dried amorphous SiO2, with strained, exposed Si and 1.4 free OH per nm², intact adsorbed N2H4, coverage 0.69 per nm²
functional: r2SCAN on r2SCAN+rVV10 geometries
remark: one small patch, and a learned potential made the glass; the surface is metastable, as it has a lower form
shift of the vacuum level by the adsorbate (relative to the adsorbate-free surface): -0.74 eV

near-interfacial V_O defect with one N atom added, a-Al2O3 on a-InGaZnO4, 2.5 Å into the amorphous InGaZnO4 from interface 2
functional: HSE
remark: one site in one model; a nearby site is lower; a lower state of another sort isn't counted; a lower structure may be missing; includes a wider rearrangement of the stack; an unsure charge correction; not checked against measurements
binding energy (positive if bound) relative to a free N atom (Fermi level at the VBM of amorphous InGaZnO4): 5.58 eV
binding energy (positive if bound) relative to a free N atom (Fermi level at mid-gap of amorphous InGaZnO4): 4.26 eV

monoclinic P21/c Hf0.5Zr0.5O2 with 12.5% of the cation sites substituted by Nb and 3.12% left vacant for charge compensation, stress-free, one quasi-random Zr14Hf13Nb4O64 cell
functional: r2SCAN+rVV10
remark: not checked against measurements
shortest edge of the pseudocubic cell: 5.089 Å
middle edge of the pseudocubic cell: 5.195 Å
longest edge of the pseudocubic cell: 5.255 Å

gaseous MoF5(OH), name: pentafluoro(hydroxo)molybdenum
functional: CCSD(T)//ωB97X-D3(BJ)
remark: not checked against measurements
vertical ionization energy: 13.77 eV
adiabatic ionization energy: 11.83 eV
adiabatic electron affinity: 3.80 eV

reaction hfac* + HI* → Hhfac* + I* on Ru(0001), Hhfac: hexafluoroacetylacetone (enol), hfac: hexafluoroacetylacetonate
functional: rev-vdW-DF2
I-H distance in the transition state (breaking bond): 1.70 Å
O-H distance in the transition state (forming bond): 2.06 Å
magnitude of the transition state's imaginary frequency (rigid slab): 38 cm-1
net Bader charge on the adsorbate in the transition state: -1.27 e
zero-point correction to the forward barrier: 0.00 eV

HZO [Cmmm], Gd replacing Zr, in the growth that favours it most, with chemical potentials relative to the elements of -7.92 eV for Gd and -9.04 eV for Zr
functional: r2SCAN with HSE06 band edges
remark: the host itself is unstable; the chemical potentials are unsure; the guest's 4f shell is frozen; not checked against measurements
formation energy with Fermi level at valence band top (charge +1): 2.35 eV
formation energy with Fermi level at valence band top (charge -1): 2.75 eV
formation energy with Fermi level in mid gap: 0.10 eV

first intermediate in the aqueous cleavage of the B-O bond of B(OH)2-OSi(OH)3 (a cluster model of borosilicate glass) by HF with H3PO4, 3 further explicit waters, etchant at 1 mol/L, its parts already together, associative path; at this point: adduct
functional: ωB97M-V/SMD//B3LYP-D4
B-O Wiberg bond order (bond to the leaving group): 0.77
intrinsic atomic orbital charge on the central B: 0.94 e
intrinsic atomic orbital charge on the leaving O: -0.89 e
B-F Wiberg bond order (new bond): 0.69

substitution of NH2OH for H2O in aqueous [Fe(NH2OH)(H2O)5]²⁺ to form [Fe(NH2OH)2(H2O)4]²⁺, ligand, in any protonation state: hydroxylamine
functional: ωB97M-V/SMD//B3LYP-D4 with no outer waters
remark: this method missed its lab check; the method's mean absolute error on like measurements is 8.1 log units
log10 of the binding constant at 25 °C: 0.1
standard Gibbs energy of reaction at 25 °C: -0.8 kJ/mol

gas-phase reaction HF + SiH(NH2)3 → H2 + SiF(NH2)3, second reactant: a molecular model of a hydride on nitride; surface modeled: silicon nitride
functional: ωB97M-V//ωB97X-D3(BJ)
Eckart tunneling factor at the highest transition state (100 °C): 1.7
Eckart tunneling factor at the highest transition state (200 °C): 1.4
Eckart tunneling factor at the highest transition state (300 °C): 1.2
Eckart tunneling factor at the highest transition state (400 °C): 1.2

amorphous In-Ga-Zn-O (In:Ga:Zn = 5:1:6), O atom (neighbours Zn at 1.91 Å (which has 4 O), Zn at 1.97 Å (4 O), Zn at 2.01 Å (5 O), In at 2.30 Å (6 O); 2.37 Å from the defect) with the most spin in its sphere at interstitial H (charge 0; as H on metal; nearest metals Zn at 1.6 Å, Zn at 1.8 Å, Zn at 2.4 Å, Zn at 3.2 Å and Zn at 3.3 Å)
functional: r²SCAN
remark: a learned potential made the glass; the structure isn't a minimum in HSE06; this form is never the stable one in HSE06
net s spin on the atom (in its PAW sphere): 0.005 electrons
net p spin on the atom (in its PAW sphere): 0.205 electrons

aqueous-phase hydrolysis of the Ga-Sb linkage by water in the Ga(OH)2(H2O)-SbH2 cluster representing GaSb, 3 further explicit waters, in pure water, hydrolysis
functional: ωB97M-V/SMD//B3LYP-D4
remark: this method missed its lab check; includes the metal's uptake of water; the metal may hold too few waters
electronic energy of the reactant complex relative to the separated reactants: -61.4 kJ/mol
electronic energy of the first transition state relative to the separated reactants (H transfer): 55.8 kJ/mol
electronic energy of the intermediate relative to the separated reactants (with the bond whole and no new group other than water on the metal): 9.8 kJ/mol
electronic energy of the second transition state relative to the separated reactants (Ga-O forms and Ga-Sb breaks): 17.8 kJ/mol
electronic energy of the product complex relative to the separated reactants: -33.4 kJ/mol

amorphous In-Ga-Zn oxide (In:Ga:Zn = 1:1:2), H atom (of a hydroxyl; nearest O at 0.975 and 2.00 Å; its O has Zn at 2.09 Å (which has 4 O), In at 2.32 Å (5 O)) at an O vacancy holding two H (charge +2; as one H on metal and a hydroxyl; the missing O was bonded to 3 In and 1 Zn; nearest metals Zn at 1.9 Å, In at 2.0 Å, In at 2.3 Å, In at 2.9 Å and Zn at 3.7 Å)
functional: HSE06 on r2SCAN geometries
remark: such values missed their lab check, which had only other elements; a learned potential made the glass
quadrupole coupling C_Q of ²H: 0.275 MHz
field-gradient asymmetry η: 0.03

product complex of the gas-phase reaction Hf(CH3)2Cp2 + Si(OH)2(OSiH3)2 → Hf(OSi(OH)(OSiH3)2)(CH3)2Cp + CpH, singlet; second reactant: a molecular model of a geminal silanol; surface modeled: silica
functional: r2SCAN-D4//ωB97X-D3(BJ)
remark: not checked against measurements
enthalpy at 298 K relative to the separated reactants: -48.1 kJ/mol

elementary step SiClI3* + * → SiI3* + Cl* on tetragonal MoSi2(112) with Si termination
functional: RPBE//rev-vdW-DF2
remark: the barrier may be far too high, as the path may not begin at the reactant's lowest pose; DFT didn't follow the whole path; an earlier saddle may be higher
energy of the transition state relative to the gas-phase reactant: 0.08 eV

Mg-doped wurtzite ZnO with Mg on 16.7% of cation sites, (0001) film at -1% biaxial strain, one quasi-random Zn40Mg8O48 cell, single domain
functional: GGA-PBEsol
remark: not checked against measurements
piezoelectric constant e33: 1.17 C/m²
piezoelectric constant e31: -0.70 C/m²
piezoelectric constant e15: -0.53 C/m²
piezoelectric constant e31,f of a clamped film: -1.28 C/m²

amorphous In-Ga-Zn oxide (In:Ga:Zn = 2:2:1), In atom (neighbours O at 2.07, 2.10, 2.13 and 2.13 Å; H at 2.27 Å; nearest metal In at 3.22 Å; 2.27 Å from the defect) at interstitial H (charge 0; as H on metal; nearest metals In at 2.3 Å, Ga at 2.3 Å, In at 2.4 Å, Ga at 2.4 Å and Ga at 2.9 Å)
functional: r²SCAN
remark: a learned potential made the glass; this form is never the stable one in HSE06
net s spin on the atom (in its PAW sphere): -0.007 electrons
net p spin on the atom (in its PAW sphere): -0.002 electrons
net d spin on the atom (in its PAW sphere): 0.007 electrons

amorphous In-Ga oxide (In:Ga = 1:2), Ga atom (bonded to 5 O; 2.84 Å from the defect) at interstitial H (charge -1; as H on metal; nearest metals In at 1.8 Å, In at 2.0 Å, Ga at 2.8 Å, In at 3.0 Å and In at 3.6 Å)
functional: LAK on r2SCAN geometries
remark: such values missed their lab check; a learned potential made the glass; usually not the lowest form at this charge; includes a lasting rearrangement of the glass; the sign means little, as η is near 1
quadrupole coupling C_Q of ⁷¹Ga: 16.9 MHz

perovskite-phase SrTiO3 with Sn occupying 2 of the Ti sites in 8 formula units, one quasi-random cell, stress-free, space group Cc, pseudocubic axes a ≤ b ≤ c, single domain at 0 K and fixed strain
functional: GGA-PBEsol
remark: the same calculation in r2SCAN+rVV10 missed its lab check; seems to include a switch that may be irreversible; the cell is polar, so this may be a frozen ferroelectric's response; omits the quantum motion that keeps real SrTiO3 non-polar
permittivity between fields of ±1 MV/cm (along c): 139
polarization induced by 1 MV/cm (along c, in the stiffer sense): 8.71 μC/cm²
energy density stored at 1 MV/cm (along c, in the stiffer sense): 3.33 J/cm³
polarization induced by 1 MV/cm (along c, in the softer sense): 15.65 μC/cm²
energy density stored at 1 MV/cm (along c, in the softer sense): 3.39 J/cm³

Cr_Zr in free-standing monolayer 1T-ZrSe2
functional: r2SCAN+rVV10
remark: depends on the cell's size; a lower bound, as the guest's own compounds aren't counted; not checked against measurements
formation energy when neutral (Zr-rich, with Cr from bcc Cr): 3.12 eV
formation energy when neutral (Se-rich, with Cr from bcc Cr): -1.37 eV

cyclo-C(CCH2)CCCHCH_ads at the Ni/Si-terminated NiSi(111) surface
functional: rev-vdW-DF2
net Bader charge on the adsorbate: -2.47 e
work function change on adsorption (one adsorbate per 1.16 nm²): -0.47 eV
highest harmonic wavenumber of the adsorbate: 3122 cm-1

reaction Rh(acac)(CO)2(g) → Rh(s) + CH2CO(g) + C2H2(g) + 3 CO(g) + 3/2 H2(g), acac: acetylacetonate
functional: RPBE//rev-vdW-DF2
remark: this method missed its lab check, putting depositions too far uphill
electronic reaction energy: 6.24 eV
reaction free energy with each gas at 1 bar (200 °C): 1.69 eV
reaction free energy with each gas at 1 bar (300 °C): 0.88 eV
reaction free energy with each gas at 1 bar (400 °C): 0.07 eV

w-aluminum nitride, Y replacing Al, in its lowest form at each charge
functional: HSEsol
remark: not checked against measurements
lowest principal value of the elastic dipole (positive if it expands the crystal) (charge 0): 13.0 eV
middle principal value of the elastic dipole (positive if it expands the crystal) (charge 0): 18.4 eV
highest principal value of the elastic dipole (positive if it expands the crystal) (charge 0): 18.4 eV

amorphous In-Ga-Zn-O (In:Ga:Zn = 5:1:3), In atom (neighbours O at 2.07, 2.16, 2.19, 2.27 and 2.32 Å; nearest metal Zn at 2.94 Å; 1.99 Å from the defect) at an O vacancy (charge +1; the missing O was bonded to 4 In; nearest metals In at 2.0 Å, In at 2.0 Å, In at 2.3 Å, In at 3.6 Å and In at 3.7 Å)
functional: HSE06 on r2SCAN geometries
remark: a learned potential made the glass; it may ionize in a larger cell; this form is never the stable one in HSE06
net s spin on the atom (in its PAW sphere): 0.046 electrons
net p spin on the atom (in its PAW sphere): 0.031 electrons
net d spin on the atom (in its PAW sphere): 0.007 electrons

Ca3Ir4Si4 [I-43m], r2SCAN structure
functional: r2SCAN + SOC
mean Fermi velocity: 2.91 ×10⁵ m/s

gas-phase reaction SnH3(NH2) → SnH3 + NH2
functional: a collision-limit estimate on PBE0-D3(BJ)
remark: not checked against measurements
log10 of an upper bound on the high-pressure rate constant in s⁻¹ (200 °C): -15.4
log10 of an upper bound on the high-pressure rate constant in s⁻¹ (300 °C): -9.7
log10 of an upper bound on the high-pressure rate constant in s⁻¹ (400 °C): -5.7

diamond cubic Si [Fd-3m], Ti on Si's site, charge -1, spin 1/2, about D2d symmetry, nucleus: Si with 4 Si at 2.36 Å, 6.66 Å from the atom with the most spin, mean of 8 alike
functional: HSE
remark: sensitive to the k-mesh
net spin on the atom (in its Voronoi cell): 0.000 electrons

N on O's site in amorphous In-Ga-Zn oxide (In:Ga:Zn = 2:3:1), at an O site originally bonded to Ga at 1.83 Å, In at 2.01 Å, In at 2.33 Å
functional: r²SCAN
remark: a learned potential made the glass; not checked against measurements, and a related check on crystals missed; one site in one model
transition level above valence band (+1/-1): 0.74 eV

bare Mo(110) surface, reaction [C4H10N]* + MoCl5 → Cl* + [C4H10N]MoCl4* at a full inhibitor layer of butylamine (bound by BuNH2 → C4H10N* + ½ H2; 5.9 per nm²), less one molecule per cell,, 1.54 nm² cell
functional: rev-vdW-DF2//r2SCAN+rVV10
remark: not checked against measurements
reaction energy (from the separated reactants to the separated products): -0.67 eV

gas-phase negative ion formation via e⁻ + IrOF2 → IrF2 + O⁻
functional: B2GP-PLYP-D3(BJ)//ωB97X-D3(BJ)
remark: not checked against measurements; includes a large, rough spin-orbit shift
thermochemical threshold energy at 0 K: 3.05 eV

FSG (SiOF) with 7 at.% F (modeled as Si36F8O68), one N2 molecule
functional: transition-state theory on r2SCAN on r2SCAN+rVV10 geometries
remark: not checked against measurements; the glass is a bond-switching model; uncertain by an order of magnitude or more; a real film may be far more permeable
log10 of the permeability in mol/(m s Pa) (dilute gas, 25 °C, median over 5 cells): -28.9
log10 of the permeability in mol/(m s Pa) (dilute gas, 200 °C, median over 5 cells): -23.7
log10 of the permeability in mol/(m s Pa) (dilute gas, 400 °C, median over 5 cells): -20.9
log10 of the permeability in mol/(m s Pa) (dilute gas, 900 °C, median over 5 cells): -18.1

gaseous dichlorobis(cyclopentadienyl)titanium (TiCp2Cl2), Ti atom (bonded to 2 Cl and 10 C), isolated molecule
functional: r2SCAN on r2SCAN+rVV10 geometries
Bader charge of Ti (ground state): 1.84 e
Bader charge of Ti (with the core hole, counting its charge): 1.53 e

oxidative addition Ru(CO)3(g) + H2(g) → RuH2(CO)3(g)
functional: ωB97X-D3(BJ)
H-H distance (broken bond, in the product): 2.20 Å
H-H Mayer bond order (broken bond, in the product): 0.00
Ru-H distance (shorter new bond in the product): 1.54 Å
Ru-H Mayer bond order (shorter new bond in the product): 0.90
Ru-H distance (longer new bond in the product): 1.65 Å
Ru-H Mayer bond order (longer new bond in the product): 0.78